Computed values

According to r²SCAN+rVV10, tetragonal SnO(001) covered by cubic LaAlO3(100) has a work of separation of 0.687 J/m2, a shortest interatomic distance across the interface of 2.11 Å and an interface dipole of -1.40 eV.